HSE06 with independent particles predicts that AgMgF5 (C2/c) (wavelength: 193) has an optical absorption coefficient at 193 nm (HSE06 bands) of 67.60 per μm, a HSE06 high-frequency dielectric constant in the independent-particle approximation of 2.70 and an Abbe number ν_d calculated with HSE06 bands of 13.6.
HSE06 with independent particles gives TlPdF5 (P212121) (wavelength: 193) an optical absorption coefficient at 193 nm (HSE06 bands) of 48.75 per μm and a HSE06 high-frequency dielectric constant in the independent-particle approximation of 3.67.
HSE06 with independent particles gives Pb2ThS4 (I-42d) (wavelength: 193) an optical absorption coefficient at 193 nm (HSE06 bands) of 156.45 per μm and a HSE06 high-frequency dielectric constant in the independent-particle approximation of 9.45.
HSE06 with independent particles gives YAuO2 (P2/c) (wavelength: 193) an optical absorption coefficient at 193 nm (HSE06 bands) of 64.59 per μm and a HSE06 high-frequency dielectric constant in the independent-particle approximation of 5.22.
HSE06 with independent particles predicts that ZnS (P63/mmc) (wavelength: 193) has an optical absorption coefficient at 193 nm (HSE06 bands) of 114.29 per μm and a HSE06 high-frequency dielectric constant in the independent-particle approximation of 5.20. In the lab, ZnS (cubic, F-43m) shows an electronic permittivity of 5.13.
HSE06 with independent particles predicts that PbCm2S4 (I-42d) (wavelength: 193) has an optical absorption coefficient at 193 nm (HSE06 bands) of 151.53 per μm, a HSE06 high-frequency dielectric constant in the independent-particle approximation of 8.27 and an Abbe number ν_d calculated with HSE06 bands of 10.0.
HSE06 with independent particles gives Ag2MgF8 (P21/c) (wavelength: 193) an optical absorption coefficient at 193 nm (HSE06 bands) of 96.99 per μm, a HSE06 high-frequency dielectric constant in the independent-particle approximation of 2.90 and an Abbe number ν_d calculated with HSE06 bands of 16.3.
HSE06 with independent particles predicts that ScNbO4 (P21) (wavelength: 193) has an optical absorption coefficient at 193 nm (HSE06 bands) of 83.17 per μm, a HSE06 high-frequency dielectric constant in the independent-particle approximation of 4.48 and an Abbe number ν_d calculated with HSE06 bands of 27.3.
HSE06 with independent particles predicts that Li2FeRhO4 (P2/m) (wavelength: 193) has an optical absorption coefficient at 193 nm (HSE06 bands) of 68.74 per μm and a HSE06 high-frequency dielectric constant in the independent-particle approximation of 4.81.